Calculated properties

Ba3Mn2O9Sc (space group #164) | PBEsol | net magnetic moment μ 0.00 Bohr magnetons per atom
C4NiS8Ta8 (space group #166), under biaxial strain of +1% in the (0001) plane | r2SCAN | net magnetic moment μ 0.08 Bohr magnetons per atom
Co9AgSn2 (space group P-3m1) | HSE06 | net magnetic moment μ 1.37 Bohr magnetons per atom
F6KRe (space group #225) | LDA | net magnetic moment μ 0.25 Bohr magnetons per atom